Simulation summary

Q: What does HSE06 on r2SCAN geometries give for Si-doped Zn$_2$SnO$_4$ (P$_{4122}$), 6.25% Si_Zn, 1.5×10²¹ cm⁻³ (neutral dopants periodically arranged on sites of symmetry 2 with 4-fold oxygen coordination, undoped lattice constants from r2SCAN, SOC omitted) (remark: not checked against measurements; another form is close in energy, and other methods may prefer it)?
A: The electron–dopant scattering potential (rms matrix element × cell volume) for states 0.81 Å⁻¹ apart and 1.69 eV from the band edge is 11 eV Å³.

Q: What does r2SCAN meta-GGA give for rutile-phase GeO$_2$ (space group P42/mnm) with 6.25% of the Ge atoms replaced by Si (2.2×10²¹ cm⁻³) (neutral dopants arranged periodically, fixed undoped r2SCAN cell, without spin-orbit interaction) (remark: not checked against measurements)?
A: The electron–dopant scattering potential (rms matrix element × cell volume) for states 0.90 Å⁻¹ apart and 1.89 eV from the band edge is 37 eV Å³.